Computed values

ordered Ge0.625Si0.375 in Pm, #6, neutral Si_Ge center (site 5 of 5), supercell of 32 atoms | GFN1-xTB (tight binding) | calculated E_LUMO − E_HOMO: 0.197 eV
titanium iridium cobalt silicide TiIrCoSi in F-43m, #216, Mg_Ti center, Mg doping level: 12.5% | r2SCAN (remark: not the ground state) | calculated E_LUMO − E_HOMO: 0.000 eV
stannite-type Cu2ZnSnSe4 | PBE0 | calculated E_LUMO − E_HOMO: 1.222 eV
TaP in I41md, Zr substituting for Ta, 1 in 18 | r2SCAN | calculated E_LUMO − E_HOMO: 0.000 eV
Li2Ba2SbBi in P-6m2, Ni substituting for Li (next to 3 Bi), 1 in 8 | HSE06 | calculated E_LUMO − E_HOMO: 0.614 eV | total spin moment m_s of the cell: 1 Bohr magnetons | maximum local spin moment: 0.870 Bohr magnetons
ordered PbSe0.75Te0.25 in Cmmm, #65 | PBEsol | calculated E_LUMO − E_HOMO: 0.051 eV
In2GaAsSb2 in I-4m2 | HSE06 | calculated E_LUMO − E_HOMO: 0.184 eV
calcium chromium tantalum oxide Ca2CrTaO6 in C2/m, #12, neutral V_Cr center, supercell of 40 atoms | r2SCAN (remark: not the ground state) | calculated E_LUMO − E_HOMO: 0.029 eV
Bi3Sb3O3AsS5 in Cm, far pair | PBEsol+D3(BJ) | calculated E_LUMO − E_HOMO: 0.000 eV
rock-salt MgSe in Fm-3m, Nb substituting for Mg, 1 in 16 | HSE06 | calculated E_LUMO − E_HOMO: 1.248 eV | total spin moment m_s of the cell: 3 Bohr magnetons | maximum local spin moment: 2.059 Bohr magnetons
B5N3P2 in Imm2, #44 | LDA | calculated E_LUMO − E_HOMO: 0.148 eV
Hf2SnSSe5 in P3m1, #156, Zr_Sn center, 1 of 4 replaced | SOGGA | calculated E_LUMO − E_HOMO: 0.038 eV
WMo3S4Se2Te2 in P3m1, #156, neutral V_Mo center (next to 6 Te), supercell of 36 atoms | rev-vdW-DF2 | calculated E_LUMO − E_HOMO: 0.000 eV
pyrite-type PdN2 | r2SCAN | calculated E_LUMO − E_HOMO: 0.042 eV
PbSnSe2 in P-1, As substituting for Se (next to 2 Pb and 4 Sn), 1 in 12 | MS-B86bl | calculated E_LUMO − E_HOMO: 0.000 eV
Ge7SSe5Te in Cm, #8, neutral Ge_i center, supercell of 42 atoms | LDA | calculated E_LUMO − E_HOMO: 0.000 eV
ordered Sn0.0625Ge0.9375 in Cm, #8, neutral Sn_Ge center (site 14 of 15), supercell of 48 atoms | HSE06 | calculated E_LUMO − E_HOMO: 0.124 eV
Rb2K2OBr2 in I4/mmm, #139, neutral V_O center, supercell of 35 atoms | PBEsol (remark: doubtful) | calculated E_LUMO − E_HOMO: 0.074 eV
chalcopyrite AgAlSe2, Cr_Ag center, 1 of 10 replaced | B1WC | calculated E_LUMO − E_HOMO: 0.917 eV | total spin moment m_s of the cell: 5 Bohr magnetons | maximum local spin moment: 4.142 Bohr magnetons
CsNaPH in P3m1, #156, Ca_Na center, 1 of 9 replaced | TASK | calculated E_LUMO − E_HOMO: 1.459 eV
kesterite Cu2ZnGeTe4, P_Cu center (site 2 of 2), P doping level: 25% | r2SCAN | calculated E_LUMO − E_HOMO: 0.000 eV
indium gallium antimonide In4Ga3Sb7 in I-4m2, #119, Ge_Ga center (site 2 of 2), 1 of 6 replaced | LDA | calculated E_LUMO − E_HOMO: 0.000 eV
ReOCl4 in I4, #79, P_O center, 1 of 5 replaced | LDA | calculated E_LUMO − E_HOMO: 0.161 eV
Cs2PtCl2Br2 in Pmm2, Se substituting for Br, 1 in 8 | PBEsol | calculated E_LUMO − E_HOMO: 0.086 eV
In3Ga5P7As in Pmm2, neutral In-on-P antisite (site 1 of 7), 32-atom cell | PBEsol | calculated E_LUMO − E_HOMO: 0.000 eV
TiSnS3Se in P3m1, #156 | LDA | calculated E_LUMO − E_HOMO: 0.000 eV
indium aluminum nitride InAl2N3 in R3, #146, neutral V_Al center (site 2 of 2), supercell of 24 atoms | DD-PBE0 | calculated E_LUMO − E_HOMO: 0.969 eV | total spin moment m_s of the cell: 3 Bohr magnetons | maximum local spin moment: 0.622 Bohr magnetons
GeSe2 in C2/m, #12, Bi_Se center, 1 of 24 replaced | rVV10 | calculated E_LUMO − E_HOMO: 0.000 eV
CdHg7Te8 in Cm, Sb substituting for Te (site 3 of 8), 1 in 24 | BEEF-vdW | calculated E_LUMO − E_HOMO: 0.000 eV
Cd2Sn2AsSb3 in C2, #5, Al_Cd center, 1 of 8 replaced | r2SCAN | calculated E_LUMO − E_HOMO: 0.000 eV
Si7Ge3Sn4 in P1, #1 | HSE06 | calculated E_LUMO − E_HOMO: 0.067 eV
α-cristobalite GeO2, Ir_Ge center, 1 of 8 replaced | vdW-DF-C09 | calculated E_LUMO − E_HOMO: 0.499 eV